{"compound": "Si dangling bond back-bonded to three O atoms near the interface of SiO2 on Si0.75Ge0.25(110) strained to Si", "system": "4.3 Å into the amorphous SiO2 from interface 2, total charge 0, reaction: Si-H + H′2 → Si-H′ + HH′", "method": "r2SCAN + transition-state theory with a kT/h prefactor", "remark": "one path at one site in one model; the same calculation in HSE06 missed its lab check", "log10 of the zero-point-corrected forward rate per second (at 125 °C)": -19.0, "log10 of the zero-point-corrected forward rate per second (at 400 °C)": -5.7, "log10 of the zero-point-corrected reverse rate per second (at 125 °C)": -17.8, "log10 of the zero-point-corrected reverse rate per second (at 400 °C)": -5.0}